DFT results

(La, Cl) co-doped anatase TiO₂ (2 La_Ti + 2 Cl_O in 8 f.u.), stress-free P-1 cell, most stable atomic arrangement found by r2SCAN+rVV10 (remark: not checked against measurements; the anatase cell is probably only metastable; the anatase cell is partly reconstructed) → calculated energy gap 3.2 eV
aqueous half-reaction [Fe(H3SiO4)(H2O)5]²⁺ + e⁻ ⇌ [Fe(H3SiO4)(H2O)5]⁺, ligand, in any protonation state: silicate by r2SCAN-D4/SMD//B3LYP-D4 with no outer waters and a literature proton hydration energy (remark: the same calculation in ωB97M-V/SMD missed its lab check; the method's mean absolute error on like measurements is 0.26 V) → E° vs SHE 0.43 V